Computed values

formula & system & functional & length of the newly formed Zn–O bond in the product [Å] \\
\hline
(001) surface of monoclinic ZrO$_{2}$, hydroxylated with 7.5 bridging OH per nm² & reaction O-H* + ZnEt2 → O-ZnEt* + C2H6 (first ligand exchange), computational cell spanning 1.07 nm^2 & r²SCAN+rVV10 & 2.00 \\